Simulation summary

Formula & Symmetry & Theory & Remark & Result \\
\hline
ScHfRh2 & P4/mmm & r²SCAN & - & reflectance at a wavelength of 450 nm 32 %; reflectance at a wavelength of 550 nm 37 %; reflectance at a wavelength of 633 nm 51 %; reflectance at a wavelength of 650 nm 53 % \\
tetragonal Mg1 Mn1 O4 Zn2 & I$\bar{4}$2m, no. 121 & r2SCAN+U & - & average Bader volume per Mg atom 5.0 Å3; average Bader volume per Zn atom 10.8 Å3; average Bader volume per Mn atom 11.9 Å3; average Bader volume per O atom 14.8 Å3 \\
orthorhombic ScSi (scandium monosilicide) & Pnma, no. 62 & r²SCAN & - & absorptive part of the interband relative permittivity at 0.5 eV 17; absorptive part of the interband relative permittivity at 0.75 eV 30; absorptive part of the interband relative permittivity at 1 eV 29; absorptive part of the interband relative permittivity at 1.25 eV 15; absorptive part of the interband relative permittivity at 1.5 eV 14; absorptive part of the interband relative permittivity at 2 eV 16 \\
Li7PuO6 & R3 & HSE & - & calculated lowest direct bandgap 3.07 eV \\
orthorhombic Mo1 Nb1 Ni6 & Pmm2, no. 25 & r²SCAN & - & Mo quadrupolar coupling magnitude 1.55 MHz; highest zero-field quadrupole resonance frequency of the Mo nuclei 0.424 MHz \\
orthorhombic K1 Np2 Pd1 S4 & Cmcm, no. 63 & r²SCAN & - & enthalpy of formation -1.73 eV/atom \\
rhombohedral Er1 Na1 Se2 & R$\bar{3}$m, no. 166 & r2SCAN shifted to the HSE06 gap & - & long-wavelength refractive index 2.33; ε$_{inf}$ 5.43; refractive index n (λ = 589 nm) 2.47; double refraction at long wavelengths 0.127; birefringence Δn at 589 nm 0.169; ν$_{d}$ 13 \\
CaNbVO6 & P-31c & r²SCAN & - & enthalpy of formation -2.89 eV/atom \\
cubic Al1 Cr1 V6 & Pm$\bar{3}$, no. 200 & r²SCAN & - & bulk modulus K 166 GPa \\
triclinic K2 O7 P2 Pb1 & P$\bar{1}$, no. 2 & r2SCAN + SOC & - & spin splitting of the valence band 0.00 meV; k-linear spin-splitting coefficient of the valence band 0.00 eV Å; conduction-electron spin splitting 0.00 meV; SOC-induced spin-splitting parameter α (conduction band) 0.00 eV Å \\
tetragonal Co2 K1 S2 & I4/mmm, no. 139 & r²SCAN & - & unscreened Drude ħω_p 2.07 eV; minimum principal-axis bare plasma energy ħω_p,min 0.03 eV; energy of the lowest plasmon mode 0.70 eV; interband absorption onset energy 0.74 eV; width of the transparent region above the plasmon frequency 0.04 eV; opaque-surface solar absorptance α$_{sol}$ 73 % \\
KGaSb & Pmmn & r2SCAN+rVV10 & - & number of 3p electrons per potassium atom in filled states 6.0; occupied K 3p band centre relative to E$_{F}$ -15.76 eV; number of 4s electrons per gallium atom in filled states 1.5; occupied Ga 4s band centre relative to E$_{F}$ -5.87 eV; number of 4p electrons per gallium atom in filled states 1.9; number of 5s electrons per antimony atom in filled states 1.6 \\
La2Pd4Ga5 & Fmmm & r²SCAN & - & calculated VBM–CBM gap 0.00 eV \\
Ca2ZrTiO6 & P21/c & r²SCAN & - & bulk modulus K 176 GPa \\
tetragonal Ag4 Ba2 Bi3 Ge1 & P$\bar{4}$m2, no. 115 & r2SCAN+rVV10 & - & absorption cross section per unit volume of a small sphere in water from 400 to 700 nm 16 μm²/μm³; absorption cross section per unit volume of a small sphere in water from 700 to 1350 nm 11 μm²/μm³ \\
cubic Co1 Fe1 In1 Ti1 & F$\bar{4}$3m, no. 216 & r²SCAN & - & enthalpy of formation -0.12 eV/atom \\
tetragonal Cu1 P1 Si1 Ti1 & P4/nmm, no. 129 & r²SCAN & - & number of 3p electrons per phosphorus atom in filled states 4.0; occupied P 3p band centre relative to E$_{F}$ -4.58 eV \\
BaSrMgAs2 & Cmc21 & r2SCAN+rVV10 & - & Pugh's ductility index (B/G) 1.57; compressional wave velocity 4.18 km/s; transverse acoustic velocity 2.45 km/s; mean sound velocity v$_{m}$ 2.72 km/s; Debye temperature 260 K; theoretical minimum κ$_{L}$ 0.52 W/m-K \\
rhombohedral Mg2 O14 Sb3 Y3 & R$\bar{3}$m, no. 166 & r²SCAN & - & number of 4d electrons per yttrium atom in filled states 1.1; occupied Y 4d band center relative to the valence band maximum -2.11 eV; number of 5s electrons per antimony atom in filled states 0.7; occupied Sb 5s band center relative to the valence band maximum -7.76 eV; number of 5p electrons per antimony atom in filled states 1.1; occupied Sb 5p band center relative to the valence band maximum -4.48 eV \\
monoclinic Ga2 Lu1 Ru1 & P2$_{1}$/m, no. 11 & r²SCAN & - & number of 5d electrons per lutetium atom in filled states 2.1; occupied Lu 5d band centre relative to E$_{F}$ -2.76 eV; number of 4f electrons per lutetium atom in filled states 14; occupied Lu 4f band centre relative to E$_{F}$ -4.72 eV; number of 4d electrons per ruthenium atom in filled states 7.5; occupied Ru 4d band centre relative to E$_{F}$ -2.15 eV \\
orthorhombic Dy1 Ge3 Ni1 & Cmmm, no. 65 & r²SCAN & - & bulk modulus K 108 GPa \\
hexagonal Al2 Ca1 Si2 & P6$_{3}$/mmc, no. 194 & r²SCAN & - & enthalpy of formation -0.32 eV/atom \\
rhombohedral Ca2 In2 Mg2 Sr1 & R$\bar{3}$m, no. 166 & r²SCAN & metallic, and in good metals electrons carry most of the heat & Pugh's ductility index (B/G) 1.19; compressional wave velocity 4.27 km/s; transverse acoustic velocity 2.69 km/s; mean sound velocity v$_{m}$ 2.96 km/s; Debye temperature 280 K; theoretical minimum κ$_{L}$ 0.54 W/m-K \\
monoclinic F8 O1 Sb2 & C2/m, no. 12 & r2SCAN+rVV10 shifted to the HSE06 gap & - & refractive index at 589 nm normal to the ab plane 1.49; b-axis refractive index at 589 nm 1.49; n$_{a}$(589 nm) 1.51 \\
orthorhombic Au1 Nd1 O3 & Pbcm, no. 57 & r²SCAN & - & energy separation between the two highest valence bands 0.00 eV \\
cubic Bi1 Pt1 Se1 & P2$_{1}$3, no. 198 & r²SCAN & - & main component V$_{zz}$ of the EFG tensor at Bi 71.0 ×10²¹ V/m²; EFG asymmetry parameter η at the Bi site 0.00; Bi quadrupolar coupling magnitude 724 MHz; highest zero-field quadrupole resonance frequency of the Bi nuclei 121 MHz; main component V$_{zz}$ of the EFG tensor at Se -3.54 ×10²¹ V/m²; EFG asymmetry parameter η at the Se site 0.00 \\
KYP2O7 & P21/c & r²SCAN & - & effective hole mass along the ab-plane normal 3.0 m0; hole effective mass along [010] 7.0 m0; hole effective mass along [100] 13 m0 \\
trigonal Ag2 Eu1 Te2 & P$\bar{3}$m1, no. 164 & r2SCAN+rVV10 & - & occupied Te 5s band center relative to the valence band maximum -12.34 eV; number of 5p electrons per tellurium atom in filled states 4.7; occupied Te 5p band center relative to the valence band maximum -3.79 eV \\
monoclinic Fe1 Ge3 Hf3 & C2/m, no. 12 & r²SCAN & - & density of states at the Fermi level with spin-orbit coupling 0.39 per eV per atom \\
orthorhombic In2 Mg1 & Immm, no. 71 & r²SCAN & - & elastic modulus c$_{11}$ 63.7 GPa; elastic modulus c$_{12}$ 31.5 GPa; elastic modulus c$_{13}$ 42.4 GPa; elastic modulus c$_{22}$ 79.6 GPa; elastic modulus c$_{23}$ 31.9 GPa; elastic modulus c$_{33}$ 62.6 GPa \\
rhombohedral Br6 Cr1 Ga1 In2 & R$\bar{3}$, no. 148 & HSE & - & highest Cr on-site moment magnitude within atom-centered spheres 3.01 Bohr magnetons \\
La2CuAlS5 & Cmc21 & r²SCAN & - & elastic modulus c$_{11}$ 158 GPa; elastic modulus c$_{12}$ 50.7 GPa; elastic modulus c$_{13}$ 59.7 GPa; elastic modulus c$_{22}$ 87.3 GPa; elastic modulus c$_{23}$ 45.8 GPa; elastic modulus c$_{33}$ 119 GPa \\